Computed values

[r2SCAN meta-GGA] Mo₅Ge₃ (#140), [001] axis strained uniaxially by -0.75%: density of states within about 0.4 eV of the Fermi level = 0.624 states/eV per atom, energy relative to the unstrained cell = 0.806 meV/atom, uniaxial stress, positive in tension = -2.327 GPa
[MACE-MPA-0 (machine-learned potential)] Dy₂RePt₃Si₄ (#115): bulk modulus = 162 GPa
[DFT (PBEsol)] Ti4AsSb2Bi (P2/m): volume = 20.4 Å³ per atom
[HSE06+BSE] tetragonal zircon bismuth vanadium tetraoxide, (100) plane strained biaxially by +1.6%, remaining dimensions unchanged: binding energy of the lowest direct exciton = 0.724 eV, energy of the lowest bright exciton = 3.481 eV, refractive index at 589 nm with excitons = 2.434 [experiment: unstrained BiVO4 (phase not stated): refractive index = 2.45 (at 670 nm, mean index)]
[DFT (PBEsol)] Mn2Co3Ni5 (P4/mmm): volume = 10.5 Å³ per atom
[OFR2] MgIn2Se2Te2 (C2): mean electron effective mass = 0.17 electron masses
[MACE-MPA-0+D3(BJ) (machine-learned potential)] SrZrTi₂O₇ (#5): lowest optical phonon at the zone centre (negative if imaginary) = 68.01 cm⁻¹
[PET-OMat-S (machine-learned potential)] SrNiO3 (P63mc), -2.25% biaxial strain in the (11-20) plane: energy relative to the unstrained cell = 7.200 meV/atom, mean in-plane stress, positive in tension = -4.278 GPa
[BLYP+SOC] Sc₅Co₄Si (#123): theoretical band gap = 0.00 eV
[optB88-vdW] W₂Se₃Te (#160): theoretical smallest direct gap = 0.997 eV
[DFT (PBEsol)] USn₃ (#123), +3% biaxial strain parallel to (110) (remark: doubtful: the result may have an error that comes from the set-up or the analysis): largest spin moment on one atom = 1.968 μB
[WC] SrMgCr2O8 (I-4m2) (remark: doubtful: it includes the strain energy of another functional's geometry): formation energy = -2.21 eV per atom